| formula | symmetry | case | method | calculated band gap [eV] |
|---|---|---|---|---|
| Heusler TiFe2Sn | Fm-3m | - | SG4 | 0.00 |
| IrRu8 | I4/mmm | - | HSEsol | 0.00 |
| iridium monoboride | Cmcm | biaxial ε∥ = -1.5%, (010) plane | M11-L | 0.00 |
| ZnPtF6 | R-3 | - | B3LYP | 4.54 |
| Co2NiGa3 | P4/mmm | biaxial ε∥ = -1.5%, (001) plane | OFR2 | 0.00 |
| HfTi2Si3 | C2 | - | DFT-HSE06 | 0.00 |
| WPt5Pd2 | Fmmm | - | DFT-PBEsol | 0.00 |
| SrMg2Ta2O8 | R3m | same cell size and shape as SrMg2V2O8 | optB88-vdW+U | 3.49 |
| Mg3Zn3Se5Te | P3m1 | - | PBEsol0 | 2.34 |
| Fe2In3 | P-3m1 | - | DFT-HSE06 | 0.00 |
| HgTiPt6 | P4/mmm | - | DFT-r2SCAN | 0.00 |
| CoOBr | Pmmn | - | DFT-HSE06 | 2.19 |